Computed values

crystal & space group & theory & low-frequency dielectric constant \\
\hline
SnPb$_{3}$Cl$_{8}$ & Cm & PBEsol & 21.2 \\